DFT results

crystal, case, functional, remark, 298 K enthalpy referenced to the isolated reactants [kJ/mol]
reactant complex of the gas-phase abstraction Al(CH3CH(CH3)O)(CH3)2 + CH3 → Al(CH3CH(CH3)O)(CH2)(CH3) + CH4, doublet spin state, PBE0-D3(BJ)//ωB97X-D3(BJ), not checked against measurements, -27.5
an intermediate of the gas-phase oxidative addition Co(CH2CHCH2)(CO)2 + H2 → CoH2(CH2CHCH2)(CO)2, "singlet, with both the old and the new bonds", ωB97M-V//ωB97X-D3(BJ), not checked against measurements, -1.6